Simulation summary

PBEsol predicts that tetragonal Ru2PdSi2 in P4/mbm has a bulk modulus B_0 of 244 GPa.
optPBE-vdW gives TaMnIrAl in F-43m a Voigt–Reuss–Hill shear modulus of 119.0 GPa, an E_VRH of 304.9 GPa, an elastic stiffness coefficient c11 of 385.8 GPa, an elastic stiffness coefficient c12 of 155.0 GPa, an elastic stiffness coefficient c44 of 121.5 GPa and a Poisson's ratio ν_H in the Hill approximation of 0.281.
PET-OMAD-S (machine-learned potential) predicts that BeSnPAs in I212121 has a Voigt–Reuss–Hill shear modulus of 39.93 GPa, an E_VRH of 100.1 GPa, a Poisson's ratio ν_H in the Hill approximation of 0.254, a longitudinal sound velocity v_l (polycrystalline) of 5.080 km s⁻¹, a transverse sound velocity v_t of the polycrystalline aggregate of 2.917 km s⁻¹ and a θ_D^el of 351.5 K.
HSE06 gives rhombohedral Ta2V3W in R-3m a calculated E_g of 0.00 eV.
PBEsol gives cubic gallium tantalate in F-43m (remark: without LO-TO splitting) a highest-frequency Γ mode without LO–TO splitting of 1039 1/cm.
HSE06 predicts that rhombohedral HgZn4Te5 in R3m (at a pressure of 1.5 GPa) has an atomic volume of 29.3 A^3/atom.
HSE06 predicts that rhombohedral Mg2Cd2S3Te in R3m has a calculated E_g of 1.42 eV.
PBEsol predicts that triclinic Sr2Ga2Si2PN5 in P1 (fixed Sr2Al2Si2PN5 cell) has a low-frequency dielectric constant of 14.1.